compound & space group & theory & density of electronic states g(E) within roughly 0.4 eV on either side of the Fermi level [states/eV per atom] \\
\hline
Pt3Cu4 & R3 & HSE12s & 0.419 \\